DFT results

- α-cristobalite SiO2(101) with 4.9 single silanols per nm², band of the bend of OH bonded to Ru (one mode per cell) at the reacting site after the step O-Ru(C5H5)* + H2O + H2O → O-Ru(OH)* + CpH + H2O (earlier: RuCp2 binds at O-H and loses Cp as CpH), 1.6 nm² cell: r²SCAN+rVV10 (remark: not checked against measurements; the product may have lower forms) infrared intensity (per cell, field normal to the surface) 8.4 km/mol
- (2×1) Si(001) with H termination everywhere else, band of the wag of GeH2 bonded to two Ge (one mode per cell) at the reacting site after the step Ge2H6(g) → Ge2H5* + H* (at the two atoms of one dimer (bare Ge and bare Ge)), in-plane cell area of 2.4 nm²: DFT (PBEsol) (remark: not checked against measurements; the product may have lower forms; rough, from few k-points) infrared intensity (per cell, summed over both in-plane directions) 360 km/mol
- β-Si3N4(0001) with surface densities of 6.0 nm⁻² for NH2 and 6.0 nm⁻² for NH, band of the symmetric N-H stretch of NH2 bonded to Hf and Si (one mode per cell) at the reacting site after the step N-Hf(NH2)(NMe2)2* + NH3 → N-Hf(NH2)2(NMe2)* + HNMe2 (earlier: Hf(NMe2)4 binds at N-H and loses NMe2 as HNMe2, then NH3 replaces the grafted group's NMe2 with NH2, releasing HNMe2), in-plane cell area of 1.5 nm²: r²SCAN+rVV10 (remark: not checked against measurements; the product may have lower forms) infrared intensity (per cell, field normal to the surface) 0.0 km/mol